| Formula | Space group | Method | Result |
|---|---|---|---|
| CrRh3Zn2 | Cmmm, #65 | DFT (r2SCAN) | electron occupation of the 3d subshell per chromium atom 4.8; DOS-weighted average of E − EF over occupied Cr 3d states -2.22 eV; electron occupation of the 4d subshell per rhodium atom 8.5; DOS-weighted average of E − EF over occupied Rh 4d states -2.51 eV; electron occupation of the 3d subshell per zinc atom 10; DOS-weighted average of E − EF over occupied Zn 3d states -6.92 eV |
| RuP | Pnma | DFT (r2SCAN) | density of states at the Fermi level 0.20 per eV per atom |